Within DFT-r2SCAN, LaIrGa (Pnma) is found to have an energy of formation of -0.85 eV per atom.
hafnium silicon telluride (HfSiTe) (P4/nmm) was studied in DFT-r2SCAN, where its energy of formation equals -0.79 eV per atom.
In2HfBr6 (Fm-3m) was studied in r2SCAN+rVV10, where its density equals 5.24 g/cm³, its energy above competing phases equals 16 meV/atom and its cohesive energy equals 3.55 eV/atom.
Within r2SCAN+U, NiAl2CrO6 (P1) is found to have a density of 4.79 g/cm³ and an energy above competing phases of 59 meV/atom.
BaCaFe4O8 (P-31m) was studied in PBEsol+DMFT at 600 K, where its magnetic ions' share of the states at the poorer edge of that gap equals 67 %.
When VO2 (P21/c) is measured, the density is 4.65 g/cm³. vanadium dioxide (VO2) (P4/nmm) was studied in r2SCAN+U, where its density equals 4.32 g/cm³ and its energy above competing phases equals 116 meV/atom.
Zr2TiBi3 (P63/mmc) was studied in DFT-HSE06, where its calculated band gap equals 0.00 eV.
MnFeCo3 (Cm) was studied in DFT-r2SCAN, where its largest atomic moment equals 3.36 μB, its magnetisation equals 2.38 T, its size of the spin polarisation at Fermi level equals 43 % and its lead of parallel spins over the best other order equals 147 meV per magnetic atom.